[DFT-LDA] ScAgGa (P-6m2, #187), +1.5% uniaxial strain parallel to [1-100]: lowest optical phonon at the zone centre (negative if imaginary) = 92.96 cm⁻¹